Computed values

At the r2SCAN+rVV10 level, Pb_Ga (next to 1 In and 3 Se) in GaInSe₂ (P6̄m2, hexagonal) (substitution level 1/12) (remark: doubtful) shows a total spin magnetic moment of the cell of 0.339 μB and a maximum site-projected spin moment of 0.039 μB.
According to r2SCAN, neutral V_Br (next to 3 Cs and 3 K) in K₂CsBr₃ (P3̄m1, trigonal) (calculated in a cell of 24 atoms) has a total spin magnetic moment of the cell of 1 μB and a maximum site-projected spin moment of 0.029 μB.